{"formula": "amorphous organosilicate dielectric (SiCOH) averaging 0.33 methyl groups per silicon atom (simulated as Si30C10O55H30)", "case": "reaction Si-CH3 + NH3 → Si-NH2 + CH4 of one molecule with one Si-CH3 bond, single site chosen for a low-energy product: bond length 1.83 Å, Si under attack with 3 O and 1 C neighbors, departing C with 3 H and 1 Si neighbors and angles to the bond of 109°, 112° and 113°", "xc": "r2SCAN+rVV10", "remark": "the glass is a bond-switching model", "ZPE(pre-reaction complex) − ZPE(free molecule) − ZPE(empty glass) [eV]": 0.14, "ZPE correction to the TS energy (relative to the gas-phase molecule and the empty glass) [eV]": -0.07, "ZPE correction to the reaction energy (relative to the free gas and the empty glass, by-product removed to the gas phase) [eV]": -0.01}
{"formula": "porous organosilicate glass (SiCOH) with two methyl groups to three Si (modelled as Si27C18O45H54)", "case": "reaction Si-O + HCl → Si-Cl + H-O of one molecule with one Si-O bond, at one 1.62 Å bond picked as typical, with the attacked Si bonded to 3 O and 1 C, and the leaving O to 2 Si at an angle of 141° to the bond", "xc": "r2SCAN+rVV10", "remark": "the glass is a bond-switching model", "ZPE(pre-reaction complex) − ZPE(free molecule) − ZPE(empty glass) [eV]": 0.05, "zero-point energy correction to the reaction energy (relative to the free gas and the empty glass) [eV]": 0.13}
{"formula": "amorphous Si2N2O", "case": "reaction Si-O + HBr → Si-Br + H-O of one molecule with one Si-O bond, at one 1.63 Å bond picked as typical, with the attacked Si bonded to 2 O and 2 N, and the leaving O to 2 Si at an angle of 135° to the bond", "xc": "r2SCAN+rVV10", "remark": "a learned potential made the glass", "ZPE(pre-reaction complex) − ZPE(free molecule) − ZPE(empty glass) [eV]": 0.09, "zero-point energy correction to the reaction energy (relative to the free gas and the empty glass) [eV]": 0.15}
{"formula": "hybrid organosilica glass (SiCOH) with CH2 substituted for one in four bridging oxygens (simulation cell Si32C16O48H32)", "case": "reaction Si-O + HBr → Si-Br + H-O of one molecule with one Si-O bond, at one Si–O–Si linkage of 131°, 1.62 Å breaking bond selected for a low-energy final state, target Si bonded to 4 O, leaving O to 2 Si", "xc": "r2SCAN+rVV10", "remark": "the glass is a bond-switching model", "ZPE(pre-reaction complex) − ZPE(free molecule) − ZPE(empty glass) [eV]": 0.05, "zero-point energy correction to the reaction energy (relative to the free gas and the empty glass) [eV]": 0.14}
{"formula": "hydrogenated a-SiCN containing 39 atom % H (Si36N22C28H54 supercell)", "case": "reaction Si-N + H2S → Si-SH + H-N of one molecule with one Si-N bond, at one 1.77 Å bond chosen for its low-energy transition state, attacked Si coordinated by 2 N and 2 C, leaving N by 1 H and 2 Si at 116° and 118° to that bond", "xc": "r2SCAN+rVV10", "remark": "the glass is a bond-switching model", "ZPE(pre-reaction complex) − ZPE(free molecule) − ZPE(empty glass) [eV]": 0.06}
{"formula": "bond-switch-generated a-SiO2 of normal density", "case": "reaction Si-O + NH3 → Si-NH2 + H-O of one molecule with one Si-O bond, scission of a representative 1.62 Å bond, with 4 O around the attacked silicon and 2 Si subtending 157° at the leaving oxygen", "xc": "r2SCAN+rVV10", "remark": "the glass is a bond-switching model", "ZPE(pre-reaction complex) − ZPE(free molecule) − ZPE(empty glass) [eV]": 0.11, "ZPE correction to the TS energy (relative to the gas-phase molecule and the empty glass) [eV]": 0.06, "zero-point energy correction to the reaction energy (relative to the free gas and the empty glass) [eV]": 0.09}
{"formula": "a-ZrO2", "case": "reaction Zr-O + H2O → Zr-OH + H-O of one molecule with one Zr-O bond, at one Zr–O–Zr linkage of 146°, 1.96 Å breaking bond selected for a low-energy final state, target Zr bonded to 6 O, leaving O to 2 Zr", "xc": "r2SCAN+rVV10", "remark": "a learned potential made the glass; other bonds change too", "ZPE(pre-reaction complex) − ZPE(free molecule) − ZPE(empty glass) [eV]": 0.11}
{"formula": "non-crystalline SiC hydrogenated to 42 at.% H (cell formula Si40C44H60)", "case": "reaction Si-CH3 + HCl → Si-Cl + CH4 of one molecule with one Si-CH3 bond, at one typical 1.89 Å bond of the attacked SiC4 unit, leaving-group C attached to 3 H and 1 Si, its other bonds at 111°, 111° and 112° to this one", "xc": "r2SCAN+rVV10", "remark": "the glass is a bond-switching model", "ZPE(pre-reaction complex) − ZPE(free molecule) − ZPE(empty glass) [eV]": 0.07, "ZPE correction to the TS energy (relative to the gas-phase molecule and the empty glass) [eV]": 0.04, "ZPE correction to the reaction energy (relative to the free gas and the empty glass, by-product removed to the gas phase) [eV]": 0.08}